DFT results

[r²SCAN+rVV10] Sn2SeS [P21/m]: formation energy per atom = -0.50 eV atom⁻¹
[r2SCAN] ZrFe5Si3 [P2_1/m, #11], (1 0 -1) slab: specific surface energy = 2.10 J/m^2
[r²SCAN+rVV10] Cu3TaTe2Se2 [Cmm2]: magnetic moment per atom = 0.00 μB per atom
[r2SCAN] Co3Ni2 [R-3m, #166], (01-18) slab: WF = 4.79 eV
[r²SCAN+DMFT at 600 K with a fixed double counting] Ti6PtIn [Pm-3, #200]: minimum of the magnetic-ion character at the VBM and at the CBM (DMFT, 0 if gapless or if the gap is set by a wide band) = 0.00 %
[r2SCAN] Sc3MgRu2 [P4/mmm]: crystallographic density D_x = 5.28 g/cc, decomposition energy ΔE_d (compound minus competing phases) = -7 meV atom⁻¹, total density of states (TDOS) at E_F = 0.59 per eV per atom
[r2SCAN] Th5PSe4 [I4/m, #87]: incompressibility = 106 GPa
[r2SCAN] Th2NiP2 [P6_3/mmc, #194]: magnetic moment per atom = 0.00 μB per atom
[r²SCAN+rVV10] MgCr2Se4 [Fd-3m, #227]: largest local moment = 2.94 μB, μ_0M = 0.46 T, energy change from FM to the most stable non-FM ordering = 14 meV per magnetic atom
[r²SCAN+rVV10] Cd3ZnSe4 [P-43m, #215]: theoretical E_g = 1.17 eV
[diffusion Monte Carlo on cohesion (with LDA's fixed nodes)] SrAl2Sb2O7 [R32, #155]: cohesive energy E_coh from diffusion quantum Monte Carlo = 5.38 eV atom⁻¹
[r2SCAN] α-calcium fluoride: formation energy per atom = -4.25 eV atom⁻¹ [experiment: formation enthalpy -1219.6 kJ/mol (fluorite, 298 K)]
[r2SCAN] Heusler Co2ZrSn [Fm-3m], (210) surface: specific surface energy = 2.14 J/m^2
[r²SCAN+U] wolframite-type MnMoO4 [P2/c], (11-1) surface: specific surface energy = 0.69 J/m^2
[HSE06, with r²SCAN's spin-orbit correction] CuP4Se4I [Cmce], light: 405, lifetime: 1, gap: HSE06, bands: semilocal, electron mobility: 5, hole mobility: 5 (remark: with an input set by hand): theoretical cell absorber E_g = 2.39 eV
[diffusion Monte Carlo on cohesion (with LDA's fixed nodes, against r²SCAN+rVV10)] SiSeS [P21/c]: ΔE_coh (DMC − DFT) = -0.11 eV atom⁻¹
[r2SCAN] HfTiO4 [P21212], (012) surface: specific surface energy = 1.27 J/m^2
[the RPA on the bulk modulus (on r²SCAN's orbitals)] YZr5N6 [C2/m, #12]: random phase approximation (RPA) bulk modulus B = 251 GPa
[DD-r²SCANH with spin-orbit coupling] BaInAlTe4 [I222, #23]: minimum direct energy gap less the fundamental gap with the dielectric-dependent hybrid DD-r²SCANH = 0.46 eV
[derived from r²SCAN and from the RPA on formation and cohesion (on r²SCAN's orbitals)] tetragonal palladium oxide: random-phase approximation energy of formation relative to the DFT value = 0.026 eV atom⁻¹
[HSE06] Mg2Te3O8 [C2/c]: theoretical E_g = 4.77 eV
[r²SCAN+rVV10] ScPt2In [Fm-3m]: mean atomic volume = 17.3 Å³/atom
[HSE06] SrH2Cl4 [Fdd2]: theoretical E_g = 7.01 eV
[DFT (HSE06)] Ti2VO4 [C2/c, #15], start: HSE06: E_g (HSE06 starting point for G₀W₀) = 2.02 eV
[r²SCAN+U] Ba3FeSbO7 [Cmcm]: crystallographic density D_x = 6.55 g/cc, decomposition energy ΔE_d (compound minus competing phases) = -32 meV atom⁻¹
[r2SCAN] GdMgSn [I4/mmm, #139]: magnetic moment per atom = 0.00 μB per atom
[rev-vdW-DF2] SmHI2 [P63/mmc] (remark: 4f levels left out): theoretical E_g = 2.76 eV
[r2SCAN] YSc2O4 [Cmcm, #63]: crystallographic density D_x = 4.86 g/cc, decomposition energy ΔE_d (compound minus competing phases) = 32 meV atom⁻¹, cohesive energy per atom = 7.01 eV atom⁻¹, total density of states (TDOS) at E_F = 0.14 per eV per atom
[r²SCAN+rVV10] Li2AuBi [F-43m, #216]: formation energy per atom = -0.45 eV atom⁻¹
[r2SCAN] RbErS2 [R-3m, #166]: r2SCAN electronic dielectric constant = 4.49
[r²SCAN+U] CuCrO2 [P63/mmc]: shear modulus of elasticity = 57 GPa, Young's modulus = 155 GPa
[r2SCAN] ZrMnPt6 [P4/mmm, #123]: mean atomic volume = 15.6 Å³/atom